Calculated properties

[HSE06] HgIn2Te3Se in No. 1: calculated smallest direct band-gap energy E_g,dir = 1.27 eV